First-principles data

A neutral boron interstitial defect (B_i) in Sc5RuNi2 [No. 140] (32 atoms per supercell) was studied in r²SCAN, where its density of states within about 0.4 eV of the Fermi energy equals 0.807 states/eV per atom.
Within HSE, LaSe2 [No. 14] is found to have an atomic volume of 26.0 Å³/atom.
A (100)-oriented surface of Na3VBr6 [No. 5] (10.1 Å slab) was studied in r2SCAN+D3(BJ) (remark: doubtful: the cells may differ in a second way, such as a distortion that only some of them made, so their differences needn't come from the stated change), where its calculated band-gap energy equals 0.16 eV.
A niobium dopant on a lutetium site (Nb_Lu) in M'-LuTaO4 (substitution level 1/4) was studied in r²SCAN, where its substitution energy E_sub equals 4.83 eV.